DFT results

| Compound | Symmetry | Case | Method | Remark | Result |
|---|---|---|---|---|---|
| the aqueous equilibrium [La(H2PO4)(H2O)8]²⁺ ⇌ [La(HPO4)(H2O)8]⁺ + H⁺ | - | ligand, in any protonation state: phosphate | ωB97M-V/SMD//B3LYP-D4 with no outer waters and a literature proton hydration energy | this method missed its lab check; the method's mean absolute error on like measurements is 4.1 log units | dissociation constant (pKa, 25 °C) 4.0; ΔG°_rxn(25 °C) 22.6 kJ mol⁻¹ |
| Cl2 adsorbed on hydroxylated hexagonal La2O3(0001), with 10.0 OH per nm² | - | coverage 0.83 per nm², intact | r²SCAN+rVV10 | one of several forms of this termination; the surface is metastable, as it has a lower form; at best metastable, as a reacted form is lower in r2SCAN+rVV10; a bond of the surface opens | minimum Cl-La distance between adsorbate Cl and surface La 3.17 angstrom; minimum Cl-O distance between adsorbate Cl and surface O 2.02 angstrom; shortest H···Cl hydrogen-bond distance (surface O-H donor) 2.39 angstrom; largest Cl-Cl bond length change upon adsorption 0.271 angstrom |
| hexagonal vanadium nitride (VN) | No. 187 | Co diffusing by the vacancy mechanism, occupying the N lattice site, associated with a missing N atom | RPBE on r²SCAN geometries | the same calculation in r2SCAN missed its lab check; an upper bound; a lower path may be missing | Ea for diffusion at constant cv 2.22 eV |
| Ti(cyclo[CCHCHCHCHCH]) adsorbed on Si-terminated TiSi(210) (axes b < c < a) | - | - | r²SCAN+rVV10//rev-vdW-DF2 | the same calculation in rev-vdW-DF2 missed its lab check | formation energy relative to Ti(s), CH4(g) and H2(g) 6.10 eV |
| C2H6 adsorbed on W(110) | - | - | RPBE//rev-vdW-DF2 | the same calculation in rev-vdW-DF2 missed its lab check | adsorbate binding energy (negative = attractive) 0.21 eV; energy of formation from CH4(g) and H2(g) 1.03 eV |
| beta-Ga2O3 | No. 12 | substitutional F on the O site neighboring H at an interstitial site, global-minimum configuration found for each charge state | HSE06 | the pair may not be bound; not checked against measurements | relaxation volume in charge state +2 with the Fermi level at the valence band maximum 4.3 Å3; ΔV_rel (q = +2, EF = EC) 19.1 Å3; change in formation energy per unit tensile biaxial strain in the (001) plane for charge state +2 with the Fermi level at the valence band maximum -73 meV/%; strain sensitivity of the charged-state formation energy at the VBM, q = +2, uniaxial tensile stress along [100], signed per unit tensile strain -2 meV/% |
| F⁻-induced Sn–O bond scission in the SnO2 model cluster Sn(OH)3-OSn(OH)3 in water | - | microsolvated by 2 extra waters, 1 mol/L etchant, metal binds the entering ligand first | r²SCAN-D4/SMD//B3LYP-D4 | this method missed its lab check; includes the metal's uptake of water; the metal may hold too few waters; forms with a further bridge, which can be much lower, were left out | ΔGRC relative to isolated reactants (T = 25 °C) -72.2 kJ mol⁻¹; G(TS1) − G(separated reactants) for Sn–F bond formation with H transfer at 25 °C -62.9 kJ mol⁻¹; G(intermediate) − G(separated reactants) at 25 °C (bond intact, new non-aqua ligand on the metal) -120.1 kJ mol⁻¹; relative free energy of TS2 at 25 °C (Sn-O cleavage, separated reactants taken as zero) -75.7 kJ mol⁻¹; Gibbs energy ΔG of the post-reactive complex relative to the reactants at infinite separation (25 °C) -86.1 kJ mol⁻¹ |
| BaTiO3 (perovskite, 8 f.u.) with Ta-for-Ti substitution (×2) and Ba vacancy (×1) | - | most stable configuration found, fully relaxed, monoclinic Cm, pseudocubic a ≤ b ≤ c | r²SCAN+rVV10 | not checked against measurements | lattice parameter a 3.995 angstrom; b 3.995 angstrom; c-axis lattice constant 4.025 angstrom; volume per formula unit 64.25 Å3; mean octahedron–anion–octahedron bond angle 173.4 °; greatest deviation of any interaxial angle from 90° 0.2 ° |
| nitrogen substituting for oxygen in amorphous indium gallium zinc oxide (In:Ga:Zn = 5:1:3) | - | in place of an O atom that was bonded to Zn at 1.91 and 1.99 Å and In at 2.25 Å, Fermi level at the bottom of the conduction band, with 1/2 N2 and 1/2 O2 as references | HISS | a learned potential made the glass; not checked against measurements, and a related check on crystals missed; a single hole may be bound too weakly; one site in one model | formation energy at charge 0 4.79 eV |
| gaseous AsO2Br | - | name: bromodioxoarsenic | ωB97M-V//ωB97X-D3(BJ) | - | O 2p character of the orbital vacated on vertical ionization 84 %; Br 4p character of the orbital vacated on vertical ionization 14 %; hole-orbital RMS radius (vertical ionisation) 1.6 angstrom |
| pair of neutral Si and Cd atoms in vacuum | - | lowest state found, impact parameter b = 0, vs. Ecm | scalar-relativistic ωB97M-V | not checked against measurements | r_min at 1000 eV 0.539 angstrom; r_min at 3000 eV 0.3666 angstrom |
| HfCl⁺ formation from gaseous HfHCl⁺ by neutral loss of H | - | - | ωB97M-V//ωB97X-D3(BJ) | not checked against measurements; spin-contaminated | dissociation energy D_0 2.59 eV |
| dissociation of adsorbed MoO2(C2H5)Cl into adsorbed MoO2(C2H4)Cl and H on Mo(110) | - | - | harmonic transition-state theory on r²SCAN+rVV10//rev-vdW-DF2 | the same calculation in rev-vdW-DF2 missed its lab check on barriers | log10 of the forward rate constant in s⁻¹ at 200 °C 6.2; log10 of the forward rate constant in s⁻¹ at 300 °C 7.3; log10 of the forward rate constant in s⁻¹ at 400 °C 8.2; base-10 logarithm of the per-site reverse rate constant in s⁻¹ at 300 °C and unit coverages 0.3 |
| CH3N(CH)CH3_ads on cobalt (0001) | - | - | rev-vdW-DF2 | - | nearest surface Co distance from adsorbate C 1.89 angstrom; nearest surface Co distance from adsorbate H 1.79 angstrom; nearest surface Co distance from adsorbate N 2.11 angstrom; intra-adsorbate C–H bond length 1.17 angstrom; longest C-N bond length in the adsorbate 1.47 angstrom |
| L12 PdCu3 | No. 221 | monocrystalline, zero surface specularity, mean over crystallographic orientations | r²SCAN+SOC + a Boltzmann size-effect model | not checked against measurements; its bulk resistivity comes from a calculation that missed its lab check | resistivity at 295 K for a film thickness of 5 nm 10.1 μΩ cm; resistivity at 295 K for a film thickness of 10 nm 6.77 μΩ cm; resistivity at 295 K for a film thickness of 20 nm 4.88 μΩ cm; resistivity at 295 K for a film thickness of 50 nm 3.62 μΩ cm |
| baddeleyite-type HfO2 | - | N at an interstitial site neighboring N at an interstitial site, charge state 0 | r2SCAN | such values missed their lab check | O 1s EB(defective) − EB(pristine) in the initial-state picture for an atom 2.2 Å from the defect centre 0.00 eV; O 1s EB(defective) − EB(pristine) in the initial-state picture for an atom 2.3 Å from the defect centre 0.01 eV; O 1s EB(defective) − EB(pristine) in the initial-state picture for an atom 2.4 Å from the defect centre -0.11 eV; O 1s EB(defective) − EB(pristine) in the initial-state picture for an atom 2.5 Å from the defect centre -0.08 eV; O 1s EB(defective) − EB(pristine) in the initial-state picture for an atom 2.7 Å from the defect centre 0.00 eV; O 1s binding energy shift from the defect-free crystal in the initial-state approximation, for one atom 2.8 Å from the defect centre (lower value of 2 site types at this distance) -0.13 eV |
| dissociation of adsorbed SiCl4 into adsorbed SiCl3 and Cl on Ir(111) | - | - | rev-vdW-DF2 | the saddle is mainly another motion than the bond's breaking | breaking Si-Cl bond distance at the TS 2.06 angstrom; ν_imag of the transition state (magnitude, slab frozen) 121 1/cm; total net Bader charge of the adsorbed species in the TS geometry -0.02 e; ZPE correction to the forward barrier -0.02 eV |
| GaN (wurtzite, compensated vacancies, cation sites 4.17% vacant, N sites 4.17% vacant) | - | Ga46N46 supercell, cell shape and volume relaxed to zero stress | LDA | not checked against measurements | kt^2 0.9 % |
| aqueous cleavage of the Si-Si bond of Si(SiH3)(NH2)(OH)-SiH3 (a cluster model of silicon with nitrogen) by OH⁻ | - | extra explicit waters: 3, etchant: 1 M, mechanism: associative | ωB97M-V/SMD//B3LYP-D4 | this method missed its lab check | electronic energy change from the isolated reactants to the product complex -172.0 kJ mol⁻¹ |
| hexagonal Ru | No. 194 | N_{i} migration | PBEsol on rescaled r²SCAN geometries | the same calculation in r2SCAN missed its lab check on diffusivities | [001] migration barrier ΔE_mig without zero-point vibrational energy (ZPVE) 1.08 eV; migration energy Em along [001] including r2SCAN ZPE 1.09 eV |
| the reaction CHNH2* → CNH2* + H* on Si-terminated C49-TiSi2(021) (axes a < c < b) | - | - | RPBE//rev-vdW-DF2 | - | activation barrier relative to the adsorbed reactant 0.95 eV |
| amorphous In-Ga oxide (In:Ga = 1:2) | - | Ga atom (bonded to 4 O at 1.85 to 1.88 Å), defect-free, quenched sample 2 | r²SCAN with semicore states | such values missed their lab check; a learned potential made the glass | ⁷¹Ga C_Q 11.0 MHz |
| one Ti adatom on free-standing graphene with an isolated C vacancy at a biaxial tensile strain of 4% | - | at the top of the penetration barrier | r²SCAN+rVV10 | the saddle is unconfirmed | atom-to-midplane distance of the sheet 0.00 angstrom; QTAIM charge of Ti 1.78 e; Ti magnetic moment (Hirshfeld) 0.00 Bohr magnetons; total spin magnetic moment 0 Bohr magnetons; shortest Ti-C distance 1.84 angstrom; deformation energy, E_def, of the 2D sheet 1.12 eV |
| the reaction dmap* → CH3N(CH3)CHCH(CH3)O* + H* on Si-terminated NiSi2(111) | - | dmap: 1-dimethylamino-2-propoxide | rev-vdW-DF2 | not checked against measurements | ΔE_rxn (species adsorbed separately) 0.61 eV |